DFT results

NiPtScSn (F-43m, No. 216) / r²SCAN+rVV10 / electronic DOS in a window of about ±0.2 eV centered on the Fermi energy 0.543 states/eV per atom / average vF 4.886 10⁵ m/s
NbNiTa (Fddd, No. 70), (010) surface plane, 4.2 Å slab / PBEsol / electronic DOS in a window of about ±0.2 eV centered on the Fermi energy 1.408 states/eV per atom
C40 titanium disilicide, (0001) surface plane, 10.9 Å slab / PBEsol / electronic DOS in a window of about ±0.2 eV centered on the Fermi energy 0.480 states/eV per atom
SrPdIn4 (P21/m), (100) surface, 8.8 Å film / PBEsol / electronic DOS in a window of about ±0.2 eV centered on the Fermi energy 0.577 states/eV per atom
InSY3 (Cmcm, No. 63) / PBEsol / electronic DOS in a window of about ±0.2 eV centered on the Fermi energy 0.772 states/eV per atom / GH 38.71 GPa / VRH-averaged elastic modulus E 98.30 GPa / Poisson's ratio (Hill) 0.270 / aggregate compressional wave velocity VP 4.763 km s⁻¹ / isotropic aggregate VS 2.675 km s⁻¹
CaScSe2 (P4/nmm, No. 129), (100) surface plane, 6.0 Å slab / r2SCAN / electronic DOS in a window of about ±0.2 eV centered on the Fermi energy 0.544 states/eV per atom
CCoLa (P2_1/c, No. 14), (010) surface plane, 9.3 Å slab / HSE12s+SOC / electronic DOS in a window of about ±0.2 eV centered on the Fermi energy 0.233 states/eV per atom
AuInPd2Sc4 (R-3m, No. 166) / SCAN+rVV10 / electronic DOS in a window of about ±0.2 eV centered on the Fermi energy 0.613 states/eV per atom
C4Ta3Ti, (11-20) slab, thickness ≈ 8 Å, indexed as {110} in the underlying cubic cell, W substituted for the outermost Ta / EV93 / electronic DOS in a window of about ±0.2 eV centered on the Fermi energy 0.463 states/eV per atom
CoTe (cobalt(II) telluride) (P4/nmm, No. 129), 2D sheet, 4L / rVV10 / electronic DOS in a window of about ±0.2 eV centered on the Fermi energy 1.055 states/eV per atom
AlB4Mg (P6/mmm, No. 191) / PBEsol / electronic DOS in a window of about ±0.2 eV centered on the Fermi energy 0.116 states/eV per atom
NbW, (111) slab, ca. 7 Å thick / r2SCAN / electronic DOS in a window of about ±0.2 eV centered on the Fermi energy 1.006 states/eV per atom
AuCu2Hf3Zn3 (P-62m, No. 189), (10-10) surface plane, 6.0 Å slab / PBEsol / electronic DOS in a window of about ±0.2 eV centered on the Fermi energy 1.190 states/eV per atom
ZrRhCuIn, (110) film, about 9 Å thick, with Ag for the outermost Cu / vdW-DF3-opt2 / electronic DOS in a window of about ±0.2 eV centered on the Fermi energy 0.761 states/eV per atom
PtAg (Pmmn), (010) surface, 7.1 Å film / rMS-RPBEl / electronic DOS in a window of about ±0.2 eV centered on the Fermi energy 0.620 states/eV per atom
In2Se (indium(I) selenide) (P6_3/mmc, No. 194), (0001) surface plane, 22.5 Å slab / PBEsol / electronic DOS in a window of about ±0.2 eV centered on the Fermi energy 0.348 states/eV per atom